{"compound": "a Σ17(410) grain boundary in Cu, second form, with S in hole 1 and S in hole 3", "method": "PET-MAD (a learned potential, grain ang: 16, relaxed ang: 12)", "per-defect segregation energy [eV]": -1.04, "excess volume ΔV/A [Å]": 1.39}
{"compound": "Ru (101̄2) grain boundary with substitutional S at the tight site", "method": "r2SCAN meta-GGA", "per-defect segregation energy [eV]": -1.79, "GB energy [J/m^2]": -0.665, "excess volume ΔV/A [Å]": 0.620, "resistance-area product [fΩ m²]": 0.5044}
{"compound": "Cu Σ5(210) GB with interstitial C (site 1) in a 2× supercell", "method": "PET-MAD (a learned potential)", "per-defect segregation energy [eV]": -0.697, "excess volume ΔV/A [Å]": 0.424}
{"compound": "a Σ13(320) grain boundary in Mo with S for its roomy atom and S for its tight atom", "method": "r2SCAN meta-GGA", "per-defect segregation energy [eV]": -2.17, "GB energy [J/m^2]": 0.0208, "excess volume ΔV/A [Å]": 1.07, "resistance-area product [fΩ m²]": 1.153}
{"compound": "a (11-22) grain boundary in Ru with C in hole 1 and C for its roomy atom and C for its tight atom", "method": "PET-MAD (a learned potential)", "per-defect segregation energy [eV]": 0.243, "GB energy [J/m^2]": 1.03, "excess volume ΔV/A [Å]": 1.30}